{"compound": "α-quartz SiO2", "system": "nearest-neighbor Zr_Si–Zr_Si pair, charge -1, spin 1/2, about C1 symmetry, nucleus: Zr with 4 O at 1.93 to 1.97 Å, part of the defect, 3.06 Å from the atom with the most spin", "method": "r2SCAN on HSE06 geometries", "remark": "hardly checked against measurements for such a metal; a lower, rearranged state exists; much of the isotropic part may be the PAW potential's error; the isotropic part is numerically unsure by about 3 MHz; the orbital term is left out, and may be large; the isotropic part lacks core polarization; in a test radical the isotropic part was over 25% off the all-electron value", "isotropic hyperfine parameter a for zirconium-91 [MHz]": -91.8}
{"compound": "amorphous Ga-Zn oxide (Ga:Zn = 1:2)", "system": "Zn atom (with a share of the trapped electrons; neighbours O at 1.98, 2.04 and 2.14 Å; nearest metal Ga at 2.43 Å; 1.54 Å from the defect) at an O vacancy holding one H (charge -1; as H on metal; the missing O was bonded to 1 Ga and 2 Zn; nearest metals Zn at 1.5 Å, Ga at 1.6 Å, Zn at 1.9 Å, Ga at 3.2 Å and Zn at 3.2 Å)", "method": "LAK ΔSCF on r2SCAN geometries", "remark": "not checked against measurements; a learned potential made the glass; metals trap two of the electrons, and in HSE06 such forms are almost never as stable as charge +1; without the cell's charged background, about 0.2 eV higher per unit of positive charge", "Zn 2p binding energy relative to the average for zinc in the defect-free film [eV]": -0.30}
{"compound": "amorphous Ga2O3", "system": "Ga atom (bonded to 5 O; 3.73 Å from the defect) at an O vacancy (charge +2; the missing O was bonded to 3 Ga; nearest metals Ga at 2.4 Å, Ga at 2.5 Å, Ga at 2.7 Å, Ga at 3.1 Å and Ga at 3.7 Å)", "method": "LAK on r2SCAN geometries", "remark": "such values missed their lab check; a learned potential made the glass; includes a lasting rearrangement of the glass", "nuclear quadrupole coupling constant C_Q of ⁷¹Ga [MHz]": -14.6}
{"compound": "clean Al(111) surface", "system": "Cl atom (bonded to Ta; Cl-Ta 2.43 Å) of intact adsorbed TaCl5, at a coverage of 0.91/nm²", "method": "r2SCAN on r2SCAN+rVV10 geometries", "ground-state Bader charge of Cl [e]": -0.64, "Cl Bader charge (core-hole state, incl. hole charge) [e]": -0.05, "adsorbate Bader electron gain in the core-hole state (overstates charge transfer)": 0.77}
{"compound": "an adlayer of chd on Rh(100)", "system": "1.16 nm² cell, chd: 1,3-cyclohexadiene", "method": "optB88-vdW//rev-vdW-DF2", "remark": "not checked against measurements; at best metastable in rev-vdW-DF2; a forced packing, past saturation", "ΔE_ads per adsorbate (mean, 5.2 nm^-2, negative = exothermic) [eV]": -0.28}
{"compound": "added Ni atom in a-SnO2", "system": "q = +2 e, Fermi level in mid-gap, arithmetic mean over the global-minimum sites of the cells", "method": "PBEsol on r2SCAN geometries", "remark": "not checked against measurements; a learned potential made the glass; charge or spin leaves the guest in some cells; this method may prefer other sites", "solution energy referenced to bulk Ni [eV]": -2.53, "solution energy relative to an isolated Ni atom [eV]": -7.99}
{"compound": "ZrF4 bulk phase", "space_group": "C2/c", "system": "etch reaction ZrF4(s) + 2 Hacnac(g) → ZrF2(acnac)2(g) + 2 HF(g) (acnac = 4-iminopent-2-en-2-olate)", "method": "r2SCAN+rVV10", "overall reaction energy per atom removed [eV]": 2.51}
{"compound": "unpassivated TiN(100) surface", "system": "reaction B2H6 → H* + B2H5* (dissociative adsorption), slab model with a 1.16 nm² lateral cell", "method": "transition-state theory on r2SCAN+rVV10", "remark": "this method missed its lab check on barriers; a lower path may exist", "decadic logarithm of the rate per available site in 1/s, from the gas phase over the barrier, at 1 Torr and 100 °C": -10.6, "decadic logarithm of the rate per available site in 1/s, from the gas phase over the barrier, at 1 Torr and 200 °C": -8.0, "decadic logarithm of the rate per available site in 1/s, from the gas phase over the barrier, at 1 Torr and 300 °C": -6.2, "decadic logarithm of the rate per available site in 1/s, from the gas phase over the barrier, at 1 Torr and 400 °C": -4.9, "log₁₀ of the first-order rate constant for reaction from the adsorbed state, in s⁻¹, at 100 °C": -6.3, "log₁₀ of the first-order rate constant for reaction from the adsorbed state, in s⁻¹, at 200 °C": -2.2}
{"compound": "Ruddlesden-Popper Ba3Hf2O7", "system": "(001) film at -2% biaxial strain, space group Ccce, the ideal Ruddlesden-Popper cell's axes a ≤ b", "method": "PBEsol on r2SCAN+rVV10 geometries", "remark": "not checked against measurements; its symmetry isn't settled", "mean Born dynamical charge of oxygen in the a direction [e]": -2.83, "avg. O Born effective charge (BEC, bb component) [e]": -2.83, "⟨Z*cc⟩ of O [e]": -2.72}
{"compound": "bare Cu(111)", "system": "band of the rock of CH3 bonded to C (mixed with the C-C stretch of CH3 bonded to C; one mode per cell) at the reacting site after the step EtSH → SEt* + H* (EtSH dissociates at a bond to H), 0.9 nm² cell", "method": "r2SCAN+rVV10", "remark": "the product may have lower forms", "fraction of the band's vibrational character from the assigned motion [%]": 46}
{"compound": "AlCo", "space_group": "Pm-3m", "system": "freestanding [110]-oriented nanowire, 1.91 nm in diameter,, 102 atoms per unit cell, composition Al51Co51", "method": "RPBE on rescaled PBEsol geometries", "remark": "this method missed its lab check on elements' work functions", "work function Φ [eV]": 4.18}
{"compound": "clean, distorted cubic TaN(100) surface", "system": "Si atom (bonded to 3 H and N, and to N of the surface) of intact adsorbed SiH3(NiPr2), at a coverage of 0.65/nm²", "method": "r2SCAN ΔSCF on r2SCAN+rVV10 geometries", "remark": "not checked against measurements; the thin slab distorts; the surface is metastable, as it has a lower form; the slab is probably too thin, so it may be 0.4 eV off; at best metastable, as a reacted form is lower", "vacuum-referenced Si 2p3/2 BE shift (adsorbate-free substrate's work function added) from the gas-phase SiH3(NiPr2) value for Si with bonds to 3 H and N [eV]": -1.34, "initial-state part of the Si 2p3/2 shift (relative to Si bonded to 3 H and N in gaseous SiH3(NiPr2), after adding the adsorbate-free surface's work function) [eV]": 1.44, "final-state (screening) part of the Si 2p3/2 shift (relative to Si bonded to 3 H and N in gaseous SiH3(NiPr2), after adding the adsorbate-free surface's work function) [eV]": -2.78}
{"compound": "hafnon (HfSiO4)", "system": "nearest-neighbor F_O–H_i pair, charge -1, spin 1/2, about C1 symmetry, nucleus: F with 1 Si at 1.98 Å, 1 H at 2.03 Å and 2 Hf at 2.25 to 2.26 Å, part of the defect, 2.26 Å from the atom with the most spin", "method": "DD-PBE0 on HSE06 geometries", "remark": "this charge is never the stable one", "¹⁹F isotropic hfc constant [MHz]": 3.60, "anisotropic ¹⁹F hyperfine constant b (A∥ = a + 2b) [MHz]": 18.2, "N↑ − N↓ in the atom's Voronoi cell [electrons]": 0.028}
{"compound": "(V_O + 2F) near the interface of 4H-SiC(11-20) with overlying SiO2", "system": "0.6 Å into the a-SiO2 from interface 1", "method": "HISS", "remark": "one site in one model; one charge is only metastable; includes a wider rearrangement of the stack; its rebonding leaves an atom further out short of a bond; the same calculation in HSE06 missed its lab check", "Fermi level above the 4H-SiC VBM at which charge states +1 and 0 have equal formation energy [eV]": -0.38}
{"compound": "amorphous Y2O3", "system": "one Ar atom", "method": "rev-vdW-DF2 on r2SCAN+rVV10 geometries", "remark": "not checked against measurements; a learned potential made the glass; in some cells a lower path may be missing, or the gas only turns or shifts at the saddle, or the barrier is only a lower bound for its path, or one of the path's saddles is unconfirmed, so the barrier may be too low, or what the saddle joins is unconfirmed, or the top is approximate, as no saddle converged", "median permeation activation energy EP (5 cells, maximum along the most favorable pathway through the glass, measured from the free gas) [eV]": 3.90, "overall diffusion barrier along the optimal minimum-energy path (MEP) through the glass, referenced to the lowest-energy site (5-cell median) [eV]": 2.65}
{"compound": "one Sr atom incorporated in the a-SiC:H network with 42% H", "system": "charge state q = 0, lowest-energy site per supercell, averaged over supercells", "method": "r²SCAN", "remark": "the glass is a bond-switching model", "total magnetization [Bohr magnetons]": 0.0}
{"compound": "O-vacancy defect in an a-In-Sc-O film composition of In:Sc = 5:1 (atomic)", "system": "Fermi energy at EC, chemical potential set by ½O2", "method": "HSE06 (relaxed in HSE06)", "remark": "a learned potential made the glass; not checked against measurements; at some sites another trap is over 1 eV lower", "standard deviation of the defect formation energy across sites (q = 0) [eV]": 0.68}
{"compound": "zinc-blende ZnTe", "system": "C_Zn, neutral, defect concentration 1 × 10²⁰ cm⁻³", "method": "r2SCAN + T-matrix and Boltzmann transport", "remark": "this method missed its lab check", "average rate of phonon scattering by defects at 0.5 THz [ns⁻¹]": 0.34, "average rate of phonon scattering by defects at 1 THz [ns⁻¹]": 12, "average rate of phonon scattering by defects at 1.5 THz [ns⁻¹]": 44, "average rate of phonon scattering by defects at 2 THz [ns⁻¹]": 45}
{"compound": "monoclinic (P21/c) HfO2 with Ba on 6.25% of the cation sites and compensating vacancies on 3.12% of the O sites", "system": "clamped to the polar phase's (111) plane at -2% biaxial strain, in its own lowest orientation, one quasi-random Hf30Ba2O62 cell", "method": "r2SCAN+rVV10", "remark": "not checked against measurements; the monoclinic phase is strongly distorted", "energy referenced to the polar Pca21 film [meV per formula unit]": 10.6}
{"compound": "clean cation-polar (A) InP(111)-2×2 surface", "system": "reaction H2S(g) → SH* + H* (dissociative adsorption; SH goes to the In atom and H to the P atom) at two bonded surface atoms (bare In and bare P), slab model with a 1.80 nm² lateral cell", "method": "transition-state theory on RPBE//r2SCAN+rVV10", "remark": "r2SCAN+rVV10 missed its lab check on barriers", "decadic logarithm of the rate per available site in 1/s, from the gas phase over the barrier, at 1 Torr and 400 °C": -0.6, "decadic logarithm of the rate per available site in 1/s, from the gas phase over the barrier, at 1 Torr and 550 °C": 0.1, "decadic logarithm of the rate per available site in 1/s, from the gas phase over the barrier, at 1 Torr and 700 °C": 0.5}
{"compound": "amorphous InGaZnO4 of low density (4.75 g/cm³)", "system": "O atom (neighbours In at 2.05 Å (which has 3 O), In at 2.06 Å (5 O), In at 2.09 Å (4 O); 4.13 Å from the defect) at an O vacancy (charge +1; the missing O was bonded to 2 In and 1 Zn; nearest metals In at 2.1 Å, Zn at 2.4 Å, Zn at 2.8 Å, Zn at 3.7 Å and Ga at 4.0 Å)", "method": "HSE06 on r2SCAN geometries", "remark": "a learned potential made the glass; this form is never the stable one in HSE06", "s-like net spin within the atom's PAW radius [electrons]": 0.007, "p-orbital spin population in the atom's PAW sphere [electrons]": 0.057}
{"compound": "Ni2Al3", "space_group": "P-3m1", "system": "Ir migration by the vacancy mechanism, on Al's site, paired with a vacancy of Al", "method": "optB86b-vdW on r2SCAN geometries", "remark": "not checked against measurements; activation energies built on it missed their lab check", "migration barrier within the (001) plane [eV]": 1.48, "upper bound on the migration barrier for three-dimensional diffusion [eV]": 1.84, "peak energy of the highest impurity–vacancy exchange step, measured from the most strongly bound impurity–vacancy pair [eV]": 1.48}
{"compound": "elementary step NH3* → NH2* + H* on PF3-covered Ru(0001) with 2.9 preadsorbed PF3 per nm²", "system": "slab area 1.02 × 10⁻¹⁴ cm² per cell", "method": "harmonic transition-state theory on optB88-vdW//rev-vdW-DF2", "remark": "the same calculation in rev-vdW-DF2 missed its lab check on clean surfaces' barriers; any barrier to entering the layer is left out", "log10 of the unblocked reaction probability per gas-surface encounter at 300 °C (no blocking by the layer)": -2.1}
{"compound": "ordered Hf0.5Zr0.5O2", "space_group": "Pc", "system": "nearest-neighbor F_O–H_i pair, on the O sublattice with 1 Hf and 2 Zr neighbours, average bond length 2.11 Å, total magnetization 1 μB for q = +1 and 0 μB for q = 0, in a metastable structure at q = 0", "method": "DD-r2SCAN", "remark": "one charge is never the lowest (negative U); such values missed their lab check", "lattice relaxation energy in charge state +1, starting from the relaxed structure of charge state 0 [eV]": 1.34, "Huang–Rhys factor S for relaxation in charge state +1 from the geometry of charge state 0": 50, "effective mode energy in charge state +1, one-dimensional +1/0 configuration coordinate [meV]": 23, "effective mode energy in charge state 0, one-dimensional +1/0 configuration coordinate [meV]": 26}
{"compound": "wurtzite ZnO", "system": "nearest-neighbor Li_Zn–Li_i pair, charge 0, Cs symmetry, local vibrational mode: the 8th highest of 8, in a phonon gap", "method": "r²SCAN", "remark": "the structure may be metastable in r2SCAN", "kinetic energy fraction of the mode localized on a Zn neighbor at 2.66 Å from the defect Li": 0.03, "kinetic energy fraction of the mode localized on a Zn neighbor at 2.48 Å from the defect Li": 0.03}
{"compound": "ligand-exchange intermediate for WH(O)2Cl(g) + BH3(g) → WH2(O)2(g) + BH2Cl(g)", "system": "singlet, whose only reacting bonds are the old W-Cl and the new W-H, off the path", "method": "ωB97X-D3(BJ)", "B-Cl bond distance (bond that forms during the reaction) [Å]": 4.60, "MBO(B–Cl) for the bond formed during the reaction": 0.00}
{"compound": "the Si vacancy on Si-terminated C11b MoSi2(112)", "system": "top atoms shifted to the lowest form found in the cut's own cell", "method": "PBEsol + transition-state theory with r2SCAN vibrations", "remark": "the same calculation in r2SCAN missed its lab check on pure metals' adatoms; may depend on the cell's size; this form of the face wouldn't be stable in equilibrium", "log10 of the defect diffusion coefficient in cm²/s at 300 °C perpendicular to [11-1]": -4.5}
{"compound": "amorphous In-Ga-Zn oxide (In:Ga:Zn = 4:1:1)", "system": "O atom (neighbours Ga at 1.83 Å (which has 4 O), In at 2.08 Å (6 O), In at 2.12 Å (5 O); 2.74 Å from the defect) at interstitial H (charge -1; as H on metal; nearest metals Zn at 1.6 Å, In at 2.4 Å, Ga at 2.9 Å, In at 3.0 Å and In at 3.0 Å)", "method": "LAK ΔSCF on r2SCAN geometries", "remark": "not checked against measurements; a learned potential made the glass; usually not the lowest form at this charge; without the cell's charged background, about 0.2 eV higher per unit of positive charge", "O 1s binding energy relative to the average for oxygen in the defect-free film [eV]": -0.13}
{"compound": "monoclinic HfO2", "system": "nearest-neighbor Y_Hf–H_i pair, net spin moment: 1 μB for charge -1, 0 μB for charge -2, metastable defect configuration for charge -1", "method": "DD-r2SCAN + one-dimensional multiphonon theory with HSE06 coupling", "remark": "one charge is never the lowest (negative U); the pair isn't bound at some charges; the host also self-traps holes; other routes probably dominate; depends on where the coupling is taken; such values missed their lab check badly, and real capture can be far faster", "direct MPE hole capture cross section at room temperature (initial charge -2) [cm²]": 1.6e-18}
{"compound": "ZrN", "space_group": "Fm-3m", "system": "hydrostatic tensile loading", "method": "RPBE", "remark": "past the first instability in r2SCAN", "stress under hydrostatic tension at 8% mean linear strain [GPa]": 32.9, "stress under hydrostatic tension at 10% mean linear strain [GPa]": 36.1, "stress under hydrostatic tension at 12% mean linear strain [GPa]": 38.0, "stress under hydrostatic tension at 14% mean linear strain [GPa]": 39.0, "stress under hydrostatic tension at 16% mean linear strain [GPa]": 39.2, "stress under hydrostatic tension at 18% mean linear strain [GPa]": 38.9}
{"compound": "β-Si3N4", "space_group": "P63/m", "system": "B on Si's site next to Si on N's site, charge +1, spin 1/2, on the N site with 3 Si at a mean 1.73 Å, about C1 symmetry, nucleus: Si with 3 N at 1.70 to 1.73 Å and 1 Si at 2.21 Å, 2.21 Å from the atom with the most spin", "method": "PBEsol on HSE06 geometries", "N↑ − N↓ in the atom's Voronoi cell [electrons]": 0.026}
{"compound": "amorphous Ga-Zn-O with Ga:Zn = 5:1", "system": "O atom (bonded to 2 Ga and 1 Zn; 3.24 Å from the defect) at interstitial H (charge -1; as H on metal; nearest metals Ga at 1.5 Å, Ga at 2.7 Å, Ga at 2.8 Å, Ga at 3.2 Å and Zn at 3.4 Å)", "method": "LAK on r2SCAN geometries", "remark": "such values missed their lab check; a learned potential made the glass; usually not the lowest form at this charge", "¹⁷O quadrupolar coupling constant C_Q [MHz]": 4.68}